When cubic Co1 W1 [Pm-3m] is calculated with HSE (remark: not the ground state), the average volume per atom is 14 A^3/atom.